{"formula": "rhombohedral GaIn4As5 (11-20) surface", "sg": "#160", "case": "8.5 Å thick film", "xc": "LAK", "valence band maximum below the vacuum level [eV]": 5.22}
{"formula": "tetragonal Ir4La2AsP3", "sg": "#115", "case": "neutral Ir vacancy (site 3 of 3), supercell of 30 atoms", "xc": "HSE06 hybrid DFT", "electronic density of states near the Fermi level (within about 0.4 eV) [states/eV per atom]": 0.284}